[PBEsol] Ga4AlP3As2 [R3m], +3% biaxial strain in the (10-10) plane, other dimensions held (remark: without LO-TO splitting): highest zone-center phonon = 397 cm⁻¹
[PBEsol] Pt4Zn [I4/m] (remark: without LO-TO splitting): highest zone-center phonon = 175 cm⁻¹